Simulation summary

NbSeS [Pm] was studied in vdW-DF2 (remark: doubtful: the cell and its end members may not have kept one structure), where its energy of mixing from NbSe2 and NbS2 in the R3m structure equals -2.534 meV/atom.